First-principles data

Task: estimate the HSE06@PBE result for a 2D slab of ordered WS₁.₅Se₀.₅ [No. 11] (N = 2 layers).
Answer: calculated E_gap 1.8 eV

Task: estimate the DFT (LDA) result for AlNi₂Mg [No. 123].
Answer: calculated E_gap 0.0 eV

Task: estimate the DFT (r2SCAN) result for the (110) surface of Ba2AuCu [Fm-3m] (11.0 Å film).
Answer: calculated E_gap 0.0 eV

Q: What does optB88-vdW give for FeVSc₂O₆ [No. 14]?
A: The calculated E_gap is 0.0 eV.

Q: What does hybrid DFT (HSE06) give for Al₂IrCr [No. 225]?
A: The calculated E_gap is 0.0 eV.

Task: estimate the HISS result for the AlNiPdHf (112̄0) surface [No. 187] (film thickness 10.4 Å).
Answer: calculated E_gap 0.0 eV

Q: What does DFT (r2SCAN) give for Ba2MgBi2 [Ibam]?
A: The calculated E_gap is 0.9 eV.

Q: What does hybrid DFT (HSE06) give for the (110) surface of Mg2Au3Bi [P4/mmm] (7.1 Å film)?
A: The calculated E_gap is 0.0 eV.

Task: estimate the MS-PBEl result for HgPbS₂ [No. 156].
Answer: calculated E_gap 0.9 eV

Q: What does evGW0@r²SCAN give for layered α-AlLiO₂?
A: The calculated E_gap is 9.8 eV.

Q: What does hybrid DFT (HSE06) give for the ScY₄As₅ (001) surface [No. 87] (film thickness 8.5 Å)?
A: The calculated E_gap is 0.0 eV.

Task: estimate the HSE03 result for the (10-10) surface of Sn2NiF6 [P-3] (20.3 Å film).
Answer: calculated E_gap 4.1 eV

Q: What does rMS-RPBEl give for a 2D slab of NiPtS₄ [No. 10] (1-layer)?
A: The calculated E_gap is 0.9 eV.

Task: estimate the hybrid DFT (HSE06) result for the (110) surface of Cs2TaBr6 [Fm-3m] (15.1 Å film).
Answer: calculated E_gap 0.0 eV

Q: What does r²SCAN+rVV10 give for the Ga₂NAs (112̄0) surface [No. 160] (film thickness 3.6 Å)?
A: The calculated E_gap is 2.4 eV.

Task: estimate the hybrid DFT (HSE06) result for Al₂In₃PSb₄ [No. 160].
Answer: calculated E_gap 0.2 eV